DFT results

When a 6-atom molybdenum nucleus on the graphene surface (energetically preferred flat adsorption geometry) is calculated with r²SCAN+rVV10, the min. d(Mo–Mo), intracluster is 2.14 Å, the min. distance to a surface carbon atom is 2.18 Å, the net Bader charge of the cluster is 2.12 e, the Hirshfeld-partitioned net spin moment on the supported cluster is 0.4 μ_B and the cluster–support adhesion energy, E_adh (gas-phase cluster fixed in the adsorbed geometry as reference, positive for binding) is 2.71 eV.

We ran r²SCAN+rVV10 on a 2-atom Mo cluster on α-cristobalite SiO2(101) with 4.9 Si-CH3 per nm² (lowest flat-lying form) (remark: the flat form isn't level) and found that its min. d(Mo–Mo), intracluster is 2.01 Å, its min. distance to a surface hydrogen atom is 2.68 Å, its net Bader charge of the cluster is 0.10 e, its Hirshfeld-partitioned net spin moment on the supported cluster is 0.1 μ_B and its cluster–support adhesion energy, E_adh (gas-phase cluster fixed in the adsorbed geometry as reference, positive for binding) is 0.32 eV.

We ran r²SCAN+rVV10 on a 4-atom Mo cluster on Ru(0001), with a quarter layer of O in hcp hollows (2×2) (lowest flat-lying form) (remark: the slab's magnetism may be an artefact) and found that its min. d(Mo–Mo), intracluster is 2.24 Å, its min. distance to a surface oxygen atom is 2.03 Å, its net Bader charge of the cluster is 1.86 e, its Hirshfeld-partitioned net spin moment on the supported cluster is 1.5 μ_B and its cluster–support adhesion energy, E_adh (gas-phase cluster fixed in the adsorbed geometry as reference, positive for binding) is 10.69 eV.

When a 2-atom molybdenum cluster supported on fluorinated α-Al₂O₃(0001) at a bridging fluorine coverage of 15.3 nm⁻² (energetically preferred flat adsorption geometry) is calculated with r²SCAN+rVV10, the min. d(Mo–Mo), intracluster is 2.01 Å, the min. distance to a surface fluorine atom is 3.03 Å, the net Bader charge of the cluster is 0.08 e, the Hirshfeld-partitioned net spin moment on the supported cluster is 0.0 μ_B and the cluster–support adhesion energy, E_adh (gas-phase cluster fixed in the adsorbed geometry as reference, positive for binding) is 0.26 eV.

We ran r²SCAN+rVV10 on a 2-atom Mo cluster on monolayer MoSe2 (lowest heaped or upright form) and found that its min. d(Mo–Mo), intracluster is 2.02 Å, its min. distance to a surface selenium atom is 2.77 Å, its net Bader charge of the cluster is 0.42 e, its Hirshfeld-partitioned net spin moment on the supported cluster is 0.8 μ_B and its cluster–support adhesion energy, E_adh (gas-phase cluster fixed in the adsorbed geometry as reference, positive for binding) is 1.18 eV.